DFT results

At the r2SCAN ΔSCF level, an O atom (of a hydroxyl; neighbours Ga at 1.88 Å (which has 4 O), Ga at 1.91 Å (5 O); H at 0.997 Å; 1.0 Å from the defect) at interstitial H (charge +1; as a hydroxyl; nearest metals Ga at 2.5 Å, Ga at 2.6 Å, Ga at 2.6 Å, Ga at 2.7 Å and Ga at 3.3 Å) in amorphous Ga-Zn oxide (Ga:Zn = 5:1) (remark: a learned potential made the glass; includes a lasting rearrangement of the glass; without the cell's charged background, about 0.2 eV higher per unit of positive charge) shows an O 1s core-level binding energy shift relative to the O average in the defect-free film of 1.03 eV.
At the LAK ΔSCF on r2SCAN geometries level, the O atom (of those within 4 Å) whose 1s level changes most at an O vacancy holding one H (charge -1; with two electrons trapped on metals) in amorphous In-Zn oxide (In:Zn = 1:1) (remark: not checked against measurements; a learned potential made the glass; without the cell's charged background, about 0.2 eV higher per unit of positive charge; most sites may ionize in a larger cell; some sites aren't minima in HSE06; most sites are probably less stable than at charge +1) shows an avg. ΔBE(O 1s) (18 sites, vs. mean O BE of the defect-free film) of -0.37 eV, an O 1s core-level shift (CLS) from the mean O 1s BE of the defect-free film, minimum across 18 sites of -1.50 eV, a ΔBE(O 1s) relative to the O mean in the defect-free film (max of 18 sites) of 0.27 eV, an O 1s XPS binding energy shift from the oxygen average of the defect-free film, mean of the 8 sites coordinated to 2 In and 2 Zn of -0.35 eV, an O 1s XPS binding energy shift from the oxygen average of the defect-free film, mean of the 3 sites coordinated to 3 In and 1 Zn of -0.10 eV and an O 1s XPS binding energy shift from the oxygen average of the defect-free film, mean of the 4 sites coordinated to 1 In and 3 Zn of -0.55 eV.
According to r2SCAN ΔSCF, an O atom (of a hydroxyl; neighbours Zn at 2.07 Å (which has 4 O), In at 2.13 Å (6 O), In at 2.19 Å (5 O); H at 0.998 Å; 1.0 Å from the defect) at interstitial H (charge +1; as a hydroxyl; nearest metals Zn at 2.4 Å, Zn at 2.4 Å, In at 2.5 Å, In at 2.6 Å and Ga at 2.7 Å) in amorphous In-Ga-Zn oxide (In:Ga:Zn = 2:1:2) (remark: a learned potential made the glass; without the cell's charged background, about 0.2 eV higher per unit of positive charge) has an O 1s core-level binding energy shift relative to the O average in the defect-free film of 1.64 eV.
At the PBEsol ΔSCF on r2SCAN+rVV10 geometries level, an O atom (bonded to C, and to Hf of the surface; accepting an H bond from O) of intact adsorbed hexafluoroacetylacetone (enol) on fluorinated (001)-oriented m-HfO2 slab with 7.6 bridge-bonded F atoms per nm² (adsorbed at an areal density of 0.95/nm²) (remark: not checked against measurements; one of several forms of this termination; the surface is metastable, as it has a lower form; at best metastable, as a reacted form is lower) shows an O 1s binding energy shift with respect to O bonded to C in Hhfac vapor of -1.59 eV.
At the LAK ΔSCF on r2SCAN geometries level, an O atom (neighbours Ga at 2.01 Å (which has 4 O), In at 2.17 Å (5 O), In at 2.19 Å (6 O), In at 2.22 Å (5 O); 1.63 Å from the defect) at an O vacancy (charge +2; the missing O was bonded to 4 In; nearest metals In at 2.1 Å, In at 2.2 Å, In at 2.2 Å, In at 2.2 Å and Ga at 3.4 Å) in amorphous In-Ga oxide (In:Ga = 1:1) (remark: not checked against measurements; a learned potential made the glass; without the cell's charged background, about 0.2 eV higher per unit of positive charge) shows an O 1s core-level binding energy shift relative to the O average in the defect-free film of 0.63 eV.
According to r2SCAN ΔSCF on r2SCAN+rVV10 geometries, an O atom (in O2; bonded to O, and to 2 Pt of the surface) of reacted O3 (split into O2 (on Pt) and O (on Pt)) on clean Pt(111) (adsorbed at an areal density of 0.94/nm²) (remark: not checked against measurements; other products may be lower) has a core-level O 1s binding-energy shift (relative to O bonded to 2 O in gaseous O3, after adding the adsorbate-free surface's work function) of -10.21 eV, an initial-state part of the O 1s shift (relative to O bonded to 2 O in gaseous O3, after adding the adsorbate-free surface's work function) of -4.33 eV and a final-state (screening) part of the O 1s shift (relative to O bonded to 2 O in gaseous O3, after adding the adsorbate-free surface's work function) of -5.88 eV.
At the HSE06 ΔSCF on r2SCAN geometries level, an O atom (neighbours Zn at 1.92 Å (which has 4 O), Zn at 1.93 Å (4 O), Zn at 2.02 Å (3 O), Zn at 2.06 Å (5 O); 3.53 Å from the defect) at an O vacancy (charge 0; the missing O was bonded to 1 Ga and 3 Zn; nearest metals Zn at 1.7 Å, Zn at 1.8 Å, Zn at 1.9 Å, Ga at 3.0 Å and Zn at 3.2 Å) in non-crystalline Ga-Zn oxide of metal composition Ga:Zn = 1:2 (remark: not checked against measurements; a learned potential made the glass; includes a lasting rearrangement of the glass) shows an O 1s core-level binding energy shift relative to the O average in the defect-free film of -0.82 eV.
According to PBEsol ΔSCF on r2SCAN+rVV10 geometries, an O atom (bonded to C; O-C 1.18 Å; one of 4 alike) of intact adsorbed dicobalt hexacarbonyl tert-butylacetylene on clean Ir(111) (adsorbed at an areal density of 0.63/nm²) (remark: not checked against measurements; partly dissociated, with a bond stretched by over 18%; at best metastable, as a reacted form is lower) has a ΔE_B(O 1s) + Φ(adsorbate-free surface), relative to gaseous Co2(CO)6(HC≡CtBu), O bonded to C of -2.87 eV.